First-principles data

compound  case  theory  remark  result
fluorine incorporated in place of oxygen in an amorphous oxide of In, Ga and Zn in the atomic ratio 1:2:1  O site, original bond lengths 1.84 Å (Ga), 1.92 Å (Zn), 2.10 Å (In)  HSE  a learned potential made the glass; not checked against measurements; one site in one model  energy of reaction of ½F2 with the oxygen vacancy of charge 0 to give a filled site of charge +1 (Fermi level at the bottom of the conduction band, negative if energetically favourable) -4.41 eV; energy of reaction of ½F2 with the oxygen vacancy of charge +2 to give a filled site of charge +1 (Fermi level at the bottom of the conduction band, negative if energetically favourable) -4.49 eV
O-site F in amorphous In-Ga mixed oxide ([In]:[Ga] = 1:2)  O site with Ga–O = 1.78 Å and In–O = 2.05, 2.12 Å before defect formation  HSE  a learned potential made the glass; not checked against measurements; one site in one model  energy of reaction of ½F2 with the oxygen vacancy of charge 0 to give a filled site of charge +1 (Fermi level at the bottom of the conduction band, negative if energetically favourable) -3.86 eV; energy of reaction of ½F2 with the oxygen vacancy of charge +2 to give a filled site of charge +1 (Fermi level at the bottom of the conduction band, negative if energetically favourable) -5.45 eV
nitrogen incorporated in place of oxygen in an amorphous oxide of In, Ga and Zn in the atomic ratio 2:1:3  site-averaged  HISS  a learned potential made the glass; not checked against measurements, and a related check on crystals missed; the sites that gave a value needn't be typical  energy of reaction of ½N2 with the oxygen vacancy of charge 0 to give a filled site of charge -1 (Fermi level at the bottom of the conduction band, negative if energetically favourable) 0.21 eV; energy of reaction of ½N2 with the oxygen vacancy of charge +2 to give a filled site of charge -1 (Fermi level at the bottom of the conduction band, negative if energetically favourable) -0.12 eV
chlorine incorporated in place of oxygen in an amorphous oxide of In, Ga and Zn in the atomic ratio 1:3:2  O site with Ga–O = 1.82 Å and Zn–O = 1.99, 2.00, 2.02 Å before defect formation  r²SCAN  a learned potential made the glass; not checked against measurements; one site in one model  energy of reaction of ½Cl2 with the oxygen vacancy of charge 0 to give a filled site of charge +1 (Fermi level at the bottom of the conduction band, negative if energetically favourable) -1.70 eV; energy of reaction of ½Cl2 with the oxygen vacancy of charge +2 to give a filled site of charge +1 (Fermi level at the bottom of the conduction band, negative if energetically favourable) -1.55 eV
O-site N in amorphous In-Ga mixed oxide ([In]:[Ga] = 1:5)  O site, originally CN = 3 with r(O–Ga) = 1.87, 1.91, 1.92 Å  DD-PBE0  a learned potential made the glass; not checked against measurements, and a related check on crystals missed; one site in one model  energy of reaction of ½N2 with the oxygen vacancy of charge 0 to give a filled site of charge -1 (Fermi level at the bottom of the conduction band, negative if energetically favourable) -0.80 eV; energy of reaction of ½N2 with the oxygen vacancy of charge +2 to give a filled site of charge -1 (Fermi level at the bottom of the conduction band, negative if energetically favourable) -1.43 eV
fluorine incorporated in place of oxygen in an amorphous oxide of In, Ga and Zn in the atomic ratio 5:1:6  on the oxygen site formerly bound to indium at 2.03 and 2.09 Å and to zinc at 2.05 and 2.44 Å  DD-PBE0  a learned potential made the glass; not checked against measurements; one site in one model  energy of reaction of ½F2 with the oxygen vacancy of charge 0 to give a filled site of charge +1 (Fermi level at the bottom of the conduction band, negative if energetically favourable) -3.61 eV; energy of reaction of ½F2 with the oxygen vacancy of charge +2 to give a filled site of charge +1 (Fermi level at the bottom of the conduction band, negative if energetically favourable) -4.55 eV
fluorine incorporated in place of oxygen in an amorphous oxide of In, Ga and Zn in the atomic ratio 4:1:1  O site, defect-free cell: d(O–Ga) = 2.00 Å, d(O–Zn) = 2.07 Å, d(O–In) = 2.27, 2.30 Å  HISS  a learned potential made the glass; not checked against measurements; one site in one model  energy of reaction of ½F2 with the oxygen vacancy of charge +2 to give a filled site of charge +1 (Fermi level at the bottom of the conduction band, negative if energetically favourable) -4.59 eV
O-site N in amorphous Ga-Zn mixed oxide ([Ga]:[Zn] = 1:1)  O site with Ga–O = 1.91 Å and Zn–O = 1.98, 2.00, 2.02 Å before defect formation  r²SCAN  a learned potential made the glass; not checked against measurements, and a related check on crystals missed; one site in one model  energy of reaction of ½N2 with the oxygen vacancy of charge 0 to give a filled site of charge -1 (Fermi level at the bottom of the conduction band, negative if energetically favourable) -0.23 eV; energy of reaction of ½N2 with the oxygen vacancy of charge +2 to give a filled site of charge -1 (Fermi level at the bottom of the conduction band, negative if energetically favourable) 0.86 eV